Calculated properties

* H interstitial near SiO2 on both polar faces of Al0.25Ga0.75N, 4.8 Å into the Al0.25Ga0.75N from interface 2, the N face, (000-1), of Al0.25Ga0.75N against SiO2, bonded to 1 N at charge +1, bonded to 2 Al + 1 Ga at charge -1: HSE06 (remark: one site in one model; this method missed its lab check) effective Hubbard correlation energy U of the defect at charge 0 -2.11 eV
* amorphous oxide with a metal composition of In:Ga:Zn = 1:1:4, O atom (bonded to 1 In, 2 Ga and 1 Zn; 3.56 Å from the defect) at an O vacancy holding two H (charge +2; as one H on metal and a hydroxyl; the missing O was bonded to 1 In and 3 Zn; nearest metals Zn at 1.9 Å, Zn at 2.0 Å, Zn at 2.4 Å, In at 2.6 Å and Ga at 3.1 Å): HSE06 on r2SCAN geometries (remark: such values missed their lab check; a learned potential made the glass) C_Q (e²qQ/h) of ¹⁷O -2.25 MHz
* free-standing 2H-WSe2 ML with Nb at one W site and an H atom adsorbed beside it: dielectric-dependent range-separated hybrid r2SCAN q at EF = E_VBM + Eg/2 0.00 e, q_max (stable charge states) 0.00 e, lower end of the range of stable charges -1 e
* InGaZnO4 glass, reaction Zn-O + H2O → Zn-OH + H-O of one molecule with one Zn-O bond, at one 1.89 Å bond picked as typical, with the attacked Zn bonded to 4 O, and the leaving O to 2 Ga and 1 Zn at angles of 114° and 128° to the bond, in the product: r2SCAN+rVV10 (remark: a learned potential made the glass; other bonds change too; the attacked bond doesn't fully break) distance of the departing oxygen atom from the attacked zinc atom 2.12 Å, d(Zn–O) between the attacked atom and the O from the molecule 2.13 Å, d(O_molecule–H_transferred) 3.53 Å, distance d(O–H) between the leaving and transferred atoms 1.05 Å
* In-P hydrolysis step in acidic wet etching of InP (modeled by the InCl2(H2O)-PH2 cluster) with aqueous H3O⁺, 3 further explicit waters, etchant at 1 mol/L, hydrolysis: PBE0-D3(BJ)/SMD//B3LYP-D4 (remark: this method missed its lab check; the change with temperature is unreliable; the metal has fewer neighbors than in many solids, so may react far more easily than its film; the metal may hold too few waters; ωB97M-V's barriers on metals are below measured ones) log10 of the Eyring rate constant per bond (s⁻¹) at 80 °C and 1 M etchant 1.9, log10 of the Eyring rate constant per bond (s⁻¹) at 160 °C and 1 M etchant 1.9
* one H sitting in an O vacancy of amorphous In-Ga oxide having In:Ga = 1:2, mean over 4 sites with 2 In + 1 Ga around the site: HSE06 (remark: a learned potential made the glass; not checked against measurements; leaves out levels buried in the valence band; some of its traps are shallow in r2SCAN, and may ionise in a larger cell) position of the filled Kohn-Sham defect state relative to the CBM, q = -1 -1.18 eV
* the gas-phase dissociation GaMe(PH3) → Ga(PH3) + CH3: B2GP-PLYP-D3(BJ)//ωB97X-D3(BJ) (remark: not checked against measurements) dissociation energy at 0 K 2.53 eV
* clean molybdenum (110) surface, reaction GaCl3 → GaCl2* + Cl* at a full inhibitor layer of butanethiol (bound by BuSH → C4H9S* + ½ H2; 5.9 per nm²), less one molecule per cell,, 1.54 nm² cell, gas at 10 Pa: transition-state theory on r2SCAN+rVV10 (remark: not checked against measurements; from a constrained structure, not a true saddle; other bonds change too; the inhibitors move aside, over an unknown barrier; the top may be a constrained point on the way into the layer; with estimated vibrations) log10 of the reverse rate constant in s⁻¹ at 250 °C -13.5
* SiOCH, modeled as methylated amorphous SiO2 with 2.8 Si-CH3 and 1.4 OH per nm², reaction O-H* + SiH2(NEt2)2 → O-SiH2(NEt2)* + HNEt2 (SiH2(NEt2)2 = bis(diethylamino)silane), 1.45 nm² cell, gas at 10 Pa: transition-state theory on ωB97M-V//r2SCAN+rVV10 (remark: r2SCAN+rVV10 missed its lab check on sticking probabilities; a higher saddle may lie on the way; one patch of a glass that a learned potential made; the slab may have a lower form) log10 of the net rate per site in s⁻¹ at 150 °C, ignoring competing reactions 2.8, log10 of the net rate per site in s⁻¹ at 250 °C, ignoring competing reactions 1.6, log10 of the net rate per site in s⁻¹ at 350 °C, ignoring competing reactions 0.8, log10 of the net rate per site in s⁻¹ at 450 °C, ignoring competing reactions 0.2
* rutile SnO2 (P42/mnm), Sb on Sn's site next to a vacancy of O, charge +1: r2SCAN (remark: such values missed their lab check) ΔEB(O 1s) relative to the perfect crystal (initial state, mean of 2 atoms 3.7 Å from the defect centre) 0.62 eV, initial-state chemical shift of the oxygen 1s binding energy for one atom 4.0 Å from the centre of the defect, referenced to the perfect lattice 0.39 eV
* the reaction Co(CO)2(NO)* → Co(CO)2* + NO* on Al/Co-terminated CoAl(110): optB88-vdW//rev-vdW-DF2 (remark: this method puts whole depositions too far uphill) reaction energy for separately adsorbed reactants and products -0.05 eV
* reaction TiN* → Ti* + N* on N/Ti-terminated TiN(100): r2SCAN+rVV10//rev-vdW-DF2 (remark: the same calculation in rev-vdW-DF2 missed its lab check) intrinsic activation energy of the surface step, from the adsorbed reactant 3.18 eV